Simulation summary

| Crystal | Space group | Case | Theory | Remark | Result |
|---|---|---|---|---|---|
| WMoO6 | P4cc | - | PBEsol | doubtful | hole mass (harmonic mean over directions) 1.811 m_e |
| CuAlCl2Br2 | Cm | +2% uniaxial strain along [010] | PBE+D3(BJ) | doubtful | hole mass (harmonic mean over directions) 2.930 m_e |
| ordered MoSe₀.₅S₁.₅ | - | atomically thin sheet, uniaxially strained by +2.4% along a shortest lattice vector, transverse dimensions unchanged | LDA | - | hole mass (harmonic mean over directions) 3.376 m_e |
| ScInO₃ | Cc | lattice fixed to that of ScBiO₃ | LDA | doubtful | hole mass (harmonic mean over directions) 1.683 m_e |
| ordered AlP₀.₅Sb₀.₅ | P3m1 | uniaxial [112̄0] strain of -0.5% | MS2 | - | hole mass (harmonic mean over directions) 0.301 m_e |
| ordered Ta₀.₅Nb₀.₅N | Imm2 | - | PBEsol | - | hole mass (harmonic mean over directions) 0.156 m_e; shear modulus (Hill average) 259.8 GPa; Young's modulus (Hill average) 625.1 GPa; Poisson's ratio (Hill average) 0.203; longitudinal speed of sound in a polycrystal 7.698 km/s |
| GaAl₂As₃ | Imm2 | uniaxial [100] strain of -3.6% | LDA | - | hole mass (harmonic mean over directions) 0.187 m_e; energy relative to the unstrained cell 10.93 meV/atom; uniaxial stress, positive in tension -4.405 GPa |
| Ga3AlAs4 | Pmm2 | +1% biaxial strain in the (100) plane | MS2 | - | hole mass (harmonic mean over directions) 0.153 m_e |
| LaB₂O₄Cl | P1̄ | - | PBEsol | - | hole mass (harmonic mean over directions) 2.308 m_e |
| Hg2ZnTe3 | C2 | +1% uniaxial strain along [100] | r2SCAN+SOC | doubtful | hole mass (harmonic mean over directions) 0.495 m_e |
| Cs₃ZnBr₅ | I4/mcm | -4.5% (001) biaxial strain, out-of-plane dimension fixed | PBEsol | doubtful | hole mass (harmonic mean over directions) 1.438 m_e |
| Rh2O3(II)-type indium sesquioxide | - | - | LDA | doubtful | hole mass (harmonic mean over directions) 2.123 m_e |
| dolomite-type MgCdC2O6 | R-3 | +3.6% shear strain between [1-100] and [0001] | GLLB-SC | doubtful | hole mass (harmonic mean over directions) 3.675 m_e |
| ordered Cd₀.₅Zn₀.₅S₀.₂Te₀.₈ | Cm | biaxial ε∥ = +1%, (100) plane | PBEsol | - | hole mass (harmonic mean over directions) 0.173 m_e; energy relative to the unstrained cell 1.549 meV/atom; mean in-plane stress, positive in tension 0.844 GPa |
| ordered In₀.₆Ga₀.₂Al₀.₂P | Imm2 | +5.4% [100]/[010] shear strain | AM05 | - | hole mass (harmonic mean over directions) 0.195 m_e |
| AlN (aluminium nitride) | - | atomically thin sheet | PBE | - | hole mass (harmonic mean over directions) 1.502 m_e |
| MgPbO₂ | P4/nmm | - | PBE | - | hole mass (harmonic mean over directions) 0.807 m_e; shear modulus (Hill average) 24.59 GPa; Young's modulus (Hill average) 60.60 GPa; Poisson's ratio (Hill average) 0.232 |
| ordered Hf₀.₈Ti₀.₂O₂ | C2/m | lattice fixed to that of Hf₄ZrO₁₀ | PBEsol | doubtful | hole mass (harmonic mean over directions) 0.699 m_e |
| SrTi₂SnO₆ | P4/mmm | - | PBEsol | doubtful | hole mass (harmonic mean over directions) 0.795 m_e |
| ordered PbZr₀.₅Ti₀.₅O₃ | P4mm | uniaxial [110] strain of -2% | PBE | - | hole mass (harmonic mean over directions) 0.591 m_e; energy relative to the unstrained cell 1.373 meV/atom; uniaxial stress, positive in tension -1.834 GPa |
| ReLi₂Cl₆ | R3̄ | - | r2SCAN+rVV10 | not the ground state | hole mass (harmonic mean over directions) 2.017 m_e; largest spin moment on one atom 1.820 μB |
| ZnSiO3 | Imm2 | - | PBE | - | hole mass (harmonic mean over directions) 0.975 m_e |
| SrPbZr₂O₆ | Pmm2 | - | PBE+U | doubtful | hole mass (harmonic mean over directions) 1.886 m_e |
| ordered Hf₀.₂₅Zr₀.₅Ti₀.₂₅O₂ | C222 | uniaxial ε_[100] = -3%, ε⊥ = 0 | PBEsol | doubtful | hole mass (harmonic mean over directions) 2.982 m_e |
| ordered In₀.₄Ga₀.₄Al₀.₂N | Imm2 | biaxial ε∥ = -1%, (001) plane | PBEsol | - | hole mass (harmonic mean over directions) 0.273 m_e; energy relative to the unstrained cell 1.725 meV/atom; mean in-plane stress, positive in tension -2.132 GPa |
| ordered Ge₀.₂₅Si₀.₇₅O₂ | C2 | biaxial ε∥ = -1%, (001) plane | RPBE | - | hole mass (harmonic mean over directions) 2.422 m_e |
| ordered In₀.₇₅Ga₀.₂₅Se₀.₇₅S₀.₂₅ | P3m1 | - | PBE+D3(BJ) | - | hole mass (harmonic mean over directions) 0.168 m_e |
| Ba2BiTaO6 | R-3 | -0.8% biaxial strain in the (0001) plane | PBEsol | - | hole mass (harmonic mean over directions) 0.404 m_e; energy relative to the unstrained cell 1.458 meV/atom; mean in-plane stress, positive in tension -1.846 GPa |
| TeI (tellurium(I) iodide) | - | atomically thin sheet | PBEsol | - | hole mass (harmonic mean over directions) 1.044 m_e |
| GaAlB2N4 | P3m1 | - | PBE | - | hole mass (harmonic mean over directions) 1.088 m_e |
| W2MoS6 | Cm | +2.4% biaxial strain in the (001) plane | GFN1-xTB (tight binding) | - | hole mass (harmonic mean over directions) 0.755 m_e; energy relative to the unstrained cell 7.704 meV/atom; mean in-plane stress, positive in tension 2.802 GPa |
| PbMg₃S₄ | R3m | - | r2SCAN | doubtful | hole mass (harmonic mean over directions) 2.359 m_e |